When iPrOH adsorbed on TiN(111), with a full layer of O in the places of the next N, and H on one O in three (adsorbed without dissociation, 1.08/nm²) is calculated with rev-vdW-DF2 (remark: not checked against measurements; an idealized termination), the adsorption energy (negative if bound) is -0.77 eV.
When SF6 adsorbed on the fluorinated m-HfO2(-111) surface with a surface F density of 18.3 nm⁻² (adsorbed without dissociation, 0.76/nm²) is calculated with ωB97M-V//r²SCAN+rVV10 (remark: not checked against measurements; the surface is metastable, as it has a lower form), the adsorption energy (negative if bound) is -0.34 eV.
When AlCl3 adsorbed on OH-terminated amorphous Al2O3 (7.2 OH nm⁻²) (adsorbed without dissociation, 0.90/nm²) is calculated with RPA+rSE@PBEsol//r²SCAN+rVV10 (remark: not checked against measurements; one small patch, and a learned potential made the glass; counts from the monomer, though the vapour can be largely dimers; the surface is metastable, as it has a lower form; a bond of the surface opens), the adsorption energy (negative if bound) is -2.63 eV.
We ran r²SCAN+rVV10 in VASP on SOCl2 on a clean silicon (100) surface, p(2×2) reconstruction with asymmetric (buckled) dimers (adsorbed without dissociation, 0.85/nm²) (remark: this method missed its lab check; at best metastable, as a reacted form is lower in r2SCAN+rVV10; a bond of the surface opens) and found that its adsorption energy (negative if bound) is -2.63 eV.
We ran r²SCAN+rVV10 on N2/β-Si3N4(0001) with 6.0 NH2 and 6.0 NH per nm² (adsorbed without dissociation, 0.67/nm²) (remark: not checked against measurements) and found that its adsorption energy (negative if bound) is -0.13 eV.
We ran r²SCAN+rVV10 on GaMe3 adsorbed on fluorinated monoclinic ZrO2(-111), with 18.0 F per nm² (adsorbed without dissociation, 0.75/nm²) (remark: not checked against measurements; the surface is metastable, as it has a lower form; a bond of the surface opens) and found that its adsorption energy (negative if bound) is -0.74 eV.
When CO/monolayer WS2, freestanding (adsorbed without dissociation, 0.72/nm²) is calculated with r²SCAN+rVV10 (remark: not checked against measurements), the adsorption energy (negative if bound) is -0.10 eV.
When adsorbed (CH3)2NNH2 on W(110) is calculated with rev-vdW-DF2 (remark: this method missed its lab check), the adsorption energy (negative if bound) is -1.88 eV and the formation energy (against CH4(g), NH3(g) and H2(g)) is 1.51 eV.
When Si2Cl6 adsorbed on low-cristobalite SiO2(101) with a surface Si–CH3 density of 4.9 nm⁻² (adsorbed without dissociation, 0.61/nm²) is calculated with HSE06-D3//r²SCAN+rVV10 (remark: not checked against measurements), the adsorption energy (negative if bound) is -0.52 eV.
We ran RPBE-D3//r²SCAN+rVV10 on OH adsorbed on AlN(0001) with NH2 on 3/4 of the top Al atoms and NH3 on the remaining 1/4 (adsorbed without dissociation, 1.00/nm²) (remark: not checked against measurements; the slab has an unscreened polarization field) and found that its adsorption energy (negative if bound) is -0.85 eV.
We ran rev-vdW-DF2 on AlH3(NMe3) adsorbed on bare NiAl(110) (coverage 1.08 per nm², intact) (remark: the same calculation in r2SCAN+rVV10 missed its lab check) and found that its adsorption energy (negative if bound) is -1.94 eV.
We ran optB88-vdW//rev-vdW-DF2 on CO* on O-precovered Ru(0001), 5.9 O nm⁻² (surface cell area 1.02 nm²) (remark: the same calculation in rev-vdW-DF2 missed its lab check on clean surfaces) and found that its adsorption energy (negative if bound) is -1.86 eV and its change in adsorption energy from the clean surface (positive if weaker) is 0.13 eV.
We ran RPBE//rev-vdW-DF2 on adsorbed MoOF3 on Mo(321) (remark: the same calculation in rev-vdW-DF2 missed its lab check) and found that its adsorption energy (negative if bound) is -3.53 eV and its formation energy (against Mo(s), HF(g), H2O(g) and H2(g)) is -3.78 eV.
We ran optB88-vdW//rev-vdW-DF2 on HCHO on Ni-terminated δ-Ni2Si(100), axes b < a < c (remark: the same calculation in rev-vdW-DF2 missed its lab check) and found that its adsorption energy (negative if bound) is -1.09 eV and its formation energy (against CH4(g), H2O(g) and H2(g)) is 1.17 eV.
We ran r²SCAN+rVV10//rev-vdW-DF2 on CH4 adsorbed on Ru/Si-terminated CsCl-type RuSi(110) (remark: the same calculation in rev-vdW-DF2 missed its lab check) and found that its adsorption energy (negative if bound) is -0.15 eV.
We ran r²SCAN+rVV10 on trimethylindium on clean Ni(111) (adsorbed without dissociation, 1.20/nm²) (remark: this method missed its lab check; at best metastable, as a reacted form is lower in r2SCAN+rVV10) and found that its adsorption energy (negative if bound) is -0.58 eV.
We ran rev-vdW-DF2 on AlMe2(OiPr) adsorbed on bare Cu(111) (adsorbed without dissociation, 0.67/nm²) (remark: the same calculation in r2SCAN+rVV10 missed its lab check; counts from the monomer, though the vapour can be largely dimers) and found that its adsorption energy (negative if bound) is -1.18 eV.
We ran r²SCAN+rVV10 on acetic acid adsorbed on a free monolayer of MoS2 (coverage 0.72 per nm², intact) (remark: not checked against measurements) and found that its adsorption energy (negative if bound) is -0.31 eV.
We ran rev-vdW-DF2 on MeSO3H adsorbed on Co(0001), with a full layer of H in fcc hollows (adsorbed without dissociation, 1.19/nm²) (remark: not checked against measurements) and found that its adsorption energy (negative if bound) is -0.35 eV.
When GaMe3 adsorbed on Ge(100)-(2×1), with one OH and one H on each dimer, and every OH on the same side of the row (coverage 0.78 per nm², intact) is calculated with HSE06-D3//r²SCAN+rVV10 (remark: not checked against measurements; at best metastable, as a reacted form is lower in r2SCAN+rVV10), the adsorption energy (negative if bound) is -1.05 eV.
We ran r²SCAN+rVV10//rev-vdW-DF2 on Ir(acac)(CO)2 adsorbed on Ir(111) precovered with 7.4 Si per nm² (1.61 nm² cell, acac: acetylacetonate) (remark: the same calculation in rev-vdW-DF2 missed its lab check on clean surfaces) and found that its adsorption energy (negative if bound) is -2.79 eV and its change in adsorption energy from the clean surface (positive if weaker) is 0.78 eV.
We ran CCSD(T)-corrected RPA+rSE//r²SCAN+rVV10 on H2S on the hydrogen-terminated diamond (111) surface (one H per top-layer C atom) (adsorbed without dissociation, 1.14/nm²) (remark: not checked against measurements) and found that its adsorption energy (negative if bound) is -0.13 eV.
When Rh(C2H4)2(acac) adsorbed on Rh(111) precovered with 23.5 B per nm² (1.57 nm² cell, acac: acetylacetonate) is calculated with optB88-vdW//rev-vdW-DF2 (remark: the same calculation in rev-vdW-DF2 missed its lab check on clean surfaces; an adsorbed state may be short-lived; the layer has a lower arrangement that the search missed; the search may have missed a lower arrangement of the layer), the adsorption energy (negative if bound) is -2.10 eV.
When Al(CH3CH(CH2)CH3)2(EtCp) adsorbed on Al/Co-terminated CoAl(110) is calculated with rev-vdW-DF2 (remark: this method missed its lab check; the program warned about an electronic state), the adsorption energy (negative if bound) is -3.07 eV and the formation energy (against Al(s), CH4(g) and H2(g)) is 8.97 eV.
When atomic Cl adsorbed on Al/Ir-terminated IrAl(110) is calculated with r²SCAN+rVV10//rev-vdW-DF2 (remark: the same calculation in rev-vdW-DF2 missed its lab check), the adsorption energy (negative if bound) is -3.38 eV and the formation energy (against HCl(g) and H2(g)) is -1.11 eV.
When 1,3-dimethylimidazol-2-ylidene adsorbed on bare monoclinic WO3(001) (coverage 0.92 per nm², intact) is calculated with RPBE-D3//r²SCAN+rVV10 (remark: a self-trapped state could be lower; the gap nearly closes, so it's sensitive to the cell and method), the adsorption energy (negative if bound) is -2.63 eV.
When SiH3(NiPr2) adsorbed on Si0.5Ge0.5(100)-(2×1), with one H on each dimer atom (coverage 0.82 per nm², intact) is calculated with ωB97M-V//r²SCAN+rVV10 (remark: not checked against measurements; one random arrangement of the alloy), the adsorption energy (negative if bound) is -0.58 eV.
When Hf(NMe2)4 adsorbed on bare β-Ga2O3(010) (adsorbed without dissociation, 0.73/nm²) is calculated with HSE06-D3//r²SCAN+rVV10 (remark: not checked against measurements; partly dissociated, with a bond stretched by over 18%; the surface is metastable, as it has a lower form; a bond of the surface opens), the adsorption energy (negative if bound) is -5.57 eV.
We ran r²SCAN+rVV10 on EtOH adsorbed on a free monolayer of h-BN (coverage 0.74 per nm², intact) (remark: not checked against measurements) and found that its adsorption energy (negative if bound) is -0.28 eV.
When adsorbed SiH3Br on Si-terminated tetragonal MoSi2(112) is calculated with optB88-vdW//rev-vdW-DF2 (remark: the same calculation in rev-vdW-DF2 missed its lab check), the adsorption energy (negative if bound) is -0.46 eV and the formation energy (against SiH4(g), HBr(g) and H2(g)) is -1.22 eV.
When AlCl3 adsorbate on a clean InP(110) substrate (adsorbed without dissociation, 0.68/nm²) is calculated with RPBE-D3//r²SCAN+rVV10 (remark: the same calculation in r2SCAN+rVV10 missed its lab check; counts from the monomer, though the vapour can be largely dimers), the adsorption energy (negative if bound) is -2.03 eV.
When adsorbed CF3COOH on the distorted bare c-TaN(100) surface (adsorbed without dissociation, 0.65/nm²) is calculated with r²SCAN+rVV10 (remark: this method missed its lab check; the thin slab distorts; the surface is metastable, as it has a lower form), the adsorption energy (negative if bound) is -2.66 eV.